Computed values

When Al on the Zn site in cubic spinel ZnGa2O4 (1 out of 4) is calculated with SevenNet-l3i5 (machine-learned potential), the substitution energy is -1.59 eV.
We ran rSCAN on a two-dimensional (2D) nanosheet of AuScSSe [P3m1] (number of layers: 2) (remark: doubtful) and found that its E_vac − E_F is 5.32 eV.
When a sheet of InS [P63/mmc] (3 layers) is calculated with PBE0@PBE, the electron affinity is 4.24 eV.
When Pb on the Ga site (site 3 of 5) in Ga5AlN6 [Cm] (1 out of 15) is calculated with DFT (PBE) (remark: doubtful), the M_tot per cell is 0.003 Bohr magnetons and the largest atomic spin magnetic moment is 0.001 Bohr magnetons.
When rutile WO2(100) (film 10.0 angstroms in thickness) is calculated with revPBE, the computed band gap is 0.00 eV.
We ran DFT (PBEsol) on a neutral Al-on-In antisite in InAlO3 [C2/m] (30-atom cell, chemical potentials of the pure elements) (remark: doubtful: it includes the strain energy of another functional's geometry) and found that its defect formation energy is -2.72 eV.
When spinel ZnIn2O4 [Fd-3m] is calculated with DFT-LDA (remark: doubtful), the direction-averaged hole mass m_h (harmonic mean) is 1.592 m_0.
We ran HSE06@PBE on a neutral Ga-on-In antisite (site 2 of 2) in In2GaAlN4 [P3m1] (32-atom host supercell) and found that its computed largest energy gap near the Fermi level is 1.795 eV and its computed highest occupied to lowest unoccupied eigenvalue gap is 1.795 eV.
When YScIn2N4 [C2/m] is calculated with DFT (PBE), the electron band mass is 0.19 m_0.
When In3P2As(100) [I-4m2] (film 8.5 angstroms in thickness) is calculated with DFT (PBE), the average nearest-neighbor distance ⟨d_NN⟩ is 2.571 Å, the separation of the film's two opposite outermost atomic planes is 6.982 Å and the minimum interatomic distance is 2.542 Å.
We ran DFT (PBE) on CoNiGeSi(010) [Pmn2_1] (film 5.3 angstroms in thickness) and found that its E_vac − E_F is 4.71 eV.
When ZrTa4C5 [R-3m] is calculated with PET-OMAD-S (machine-learned potential), the ΔE_f is -0.77 eV atom⁻¹.
When a neutral vacancy on the Sb sublattice (site 2 of 2) in Sb4As3Br3 [P-1] (40-atom host supercell) is calculated with rev-vdW-DF2, the DOS near E_F (about ±0.4 eV) is 0.206 states/eV per atom.
We ran DFT-LDA on a neutral Al-on-P antisite in zinc blende AlP (54-atom host supercell) and found that its M_tot per cell is 2 Bohr magnetons and its largest atomic spin magnetic moment is 0.570 Bohr magnetons.
When Zn5SSe4(11-20) [R3m] (film 6.0 angstroms in thickness) is calculated with DFT (PBE), the average nearest-neighbor distance ⟨d_NN⟩ is 2.395 Å, the separation of the film's two opposite outermost atomic planes is 4.377 Å and the minimum interatomic distance is 2.282 Å.
When O on the P site (next to 1 Si and 3 Zn) in ZnSiP2 [R3m] (1 out of 14) is calculated with DFT (PBEsol), the DOS near E_F (about ±0.4 eV) is 0.141 states/eV per atom.
We ran MACE-MPA-0+D3(BJ) (machine-learned potential) on a two-dimensional (2D) nanosheet of Sn2SSe3 [Pm] (number of layers: 2) and found that its cleavage energy is 0.38 J m-2.
We ran r2SCAN meta-GGA on Zn on the Al site in calcite-type AlBO3 (1 out of 8) and found that its unit cell dimension a is 4.489 Å, its c is 13.89 Å, its average bond length at the dopant site (6 nearest neighbors) is 2.052 Å and its volume change per atom is 2.092 %.
When Cd substituting for Al in Cu2GaAlO4 [C2/m] (under +2.4% of biaxial strain in the (10-10) plane, 1 in 4) is calculated with r2SCAN meta-GGA, the M_tot per cell is 1 Bohr magnetons and the largest atomic spin magnetic moment is 0.106 Bohr magnetons.
When MgZn3Sn2Si2O12 [R3] is calculated with MACE-MPA-0+D3(BJ) (machine-learned potential), the compression modulus is 152 GPa.
We ran DFT (PBE) on Te on the Br site in cubic antiperovskite Na3OBr (1 out of 8) and found that its M_tot per cell is 0.998 Bohr magnetons and its largest atomic spin magnetic moment is 0.138 Bohr magnetons.
When a two-dimensional (2D) nanosheet of Ti2N2ClBr [Pmm2] (number of layers: 2) is calculated with r2SCAN+rVV10, the computed lowest direct bandgap is 0.524 eV.
When a two-dimensional (2D) nanosheet of W3SeS5 is calculated with DFT-LDA (remark: doubtful: it includes the strain energy of another functional's geometry), the mixing energy relative to isostructural WSe2 and WS2 sheets is -0.464 meV per atom.
When Li2MgZrO4 [I-4m2] is calculated with r2SCAN meta-GGA, the unit cell dimension a is 4.209 Å, the c is 8.956 Å, the ρ_calc is 4.049 g/cc, the average nearest-neighbor distance ⟨d_NN⟩ is 2.095 Å and the minimum interatomic distance is 2.072 Å.